{"formula": "Ag on S's site in free-standing monolayer 2H-MoS2", "xc": "r2SCAN+rVV10", "remark": "such values missed their lab check", "(0/+1) level relative to the valence band maximum [eV]": 0.62, "(0/+1) level's depth below the conduction band minimum [eV]": 1.14, "ε(+1/0) − E_vac [eV]": -5.54, "(-1/0) level relative to the valence band maximum [eV]": 1.58, "(-1/0) level's depth below the conduction band minimum [eV]": 0.19, "ε(0/-1) − E_vac [eV]": -4.58}
{"formula": "As2Se3", "sg": "C2/m, no. 12", "case": "P on the Se site, Wyckoff position 4i, 3-fold coordinated by As, average bond length 2.64 Å", "xc": "hybrid DFT (HSE06)", "remark": "this method missed its lab check", "(-1/+1) level relative to the valence band maximum [eV]": 0.22, "(-1/+1) level's depth below the conduction band minimum [eV]": 0.80}
{"formula": "β-SiC", "case": "Cd on the C site", "xc": "DD-RSH-CAM", "(+3/+4) level relative to the valence band maximum [eV]": 0.74, "(+3/+4) level's depth below the conduction band minimum [eV]": 1.71}
{"formula": "ordered Hf0.5Zr0.5O2", "sg": "Pc, no. 7", "case": "Ga on the Hf site, N↑ − N↓ equivalent to 1 μB at q = 0 and 0 μB at q = -1", "xc": "DD-r2SCAN", "remark": "the same atoms are lower as another defect", "(-1/0) level relative to the valence band maximum [eV]": 1.31, "(-1/0) level's depth below the conduction band minimum [eV]": 5.03}
{"formula": "interstitial Cu in amorphous HfAl2O5", "case": "ground-state site in each structural model, averaged over models", "xc": "PBEsol on r2SCAN geometries", "remark": "not checked against measurements; a learned potential made the glass; a charge between them is left out, as it didn't stay on the guest", "(-1/+1) level relative to the valence band maximum [eV]": 3.16}
{"formula": "ferroelectric orthorhombic ZrO2", "case": "Pb on the Zr site", "xc": "hybrid DFT (HSE06)", "remark": "spin-orbit coupling matters here, and is left out; the host's gap may be too narrow", "(-2/0) level relative to the valence band maximum [eV]": 2.94, "(-2/0) level's depth below the conduction band minimum [eV]": 2.59}
{"formula": "interstitial La in amorphous LaAlO3", "case": "ground-state site in each structural model, averaged over models", "xc": "PBEsol on r2SCAN geometries", "remark": "not checked against measurements; a learned potential made the glass; charge or spin leaves the guest in some cells", "(+2/+3) level relative to the valence band maximum [eV]": 2.94}
{"formula": "adsorbed S atom (S_ad) on free-standing monolayer 1T-ZrS2", "xc": "hybrid DFT (HSE06)", "remark": "one charge is never the lowest in HSE06 (negative U); such values missed their lab check", "(-2/-1) level relative to the valence band maximum [eV]": 1.39, "(-2/-1) level's depth below the conduction band minimum [eV]": 0.67, "ε(-1/-2) − E_vac [eV]": -5.72}
{"formula": "Sb on Ge's site in free-standing monolayer GeSe (puckered)", "xc": "hybrid DFT (HSE06)", "remark": "the defect holds the carrier little better than the perfect sheet does; the same atoms are lower as another defect; an unsure charge correction; such values missed their lab check", "(-2/-1) level relative to the valence band maximum [eV]": 2.25, "(-2/-1) level's depth below the conduction band minimum [eV]": -0.34, "ε(-1/-2) − E_vac [eV]": -2.87}
{"formula": "c-BAs", "case": "Ta interstitial", "xc": "DD-RSH-CAM", "remark": "a lower state may be missing; spin-orbit coupling matters here, and is left out; less sure for a partly filled d or f shell; this method missed its lab check", "(0/+1) level relative to the valence band maximum [eV]": 0.97, "(0/+1) level's depth below the conduction band minimum [eV]": 0.83, "(-1/0) level relative to the valence band maximum [eV]": 1.50, "(-1/0) level's depth below the conduction band minimum [eV]": 0.29}
{"formula": "AlAs", "case": "Cl on the As site", "xc": "r2SCAN with HSE06 band edges", "(0/+2) level relative to the valence band maximum [eV]": 1.49, "(0/+2) level's depth below the conduction band minimum [eV]": 0.60}
{"formula": "monoclinic HfO2", "sg": "P21/c, no. 14", "case": "Sr on the Hf site, spin magnetic moments of 0 and 1 μB in charge states 0 and -1, respectively, metastable in charge state -1", "xc": "DFT (r2SCAN)", "remark": "one charge is never the lowest (negative U); this method missed its lab check", "(-1/0) level relative to the valence band maximum [eV]": 0.56, "(-1/0) level's depth below the conduction band minimum [eV]": 4.03}
{"formula": "interstitial Na in amorphous Si4O5N2", "case": "ground-state site in each structural model, averaged over models", "xc": "PBEsol on r2SCAN geometries", "remark": "not checked against measurements; a learned potential made the glass; charge or spin leaves the guest in some cells", "(0/+1) level relative to the valence band maximum [eV]": 2.76}
{"formula": "free-standing 2H-WS2 monolayer with an S interstitial inside the layer", "xc": "hybrid DFT (HSE06)", "remark": "the same atoms are lower as another defect; such values missed their lab check", "(+1/+2) level relative to the valence band maximum [eV]": -0.27, "(+1/+2) level's depth below the conduction band minimum [eV]": 2.63, "ε(+2/+1) − E_vac [eV]": -6.38, "(0/+1) level relative to the valence band maximum [eV]": 0.49, "(0/+1) level's depth below the conduction band minimum [eV]": 1.87, "ε(+1/0) − E_vac [eV]": -5.62}
{"formula": "Si2ON2", "sg": "Cmc21, no. 36", "case": "Zr on the Si site", "xc": "DD-RSH-CAM", "remark": "less sure for a partly filled d or f shell; a charge may not be stable; the host's gap may be too wide", "(-1/0) level relative to the valence band maximum [eV]": 6.63, "(-1/0) level's depth below the conduction band minimum [eV]": 1.48, "(-2/-1) level relative to the valence band maximum [eV]": 6.66, "(-2/-1) level's depth below the conduction band minimum [eV]": 1.45}
{"formula": "GaN", "case": "Ni interstitial, ground-state configuration in each charge state", "xc": "DFT (r2SCAN)", "remark": "not checked against measurements", "(+1/+2) level relative to the valence band maximum [eV]": 0.73, "pressure coefficient of ε(+2/+1) − EV [meV/GPa]": 10, "pressure coefficient of the (+2/+1) transition level relative to the conduction band, as depth below the CBM [meV/GPa]": 25}